First-principles data

## orthorhombic Al4 P1 Sb3 (No. 38)
GGA-PBEsol results
volume: 26.8 Å³/atom

## SrLa2O4 (C2/m)
r2SCAN+D3(BJ) results
formation energy: -3.38 eV/atom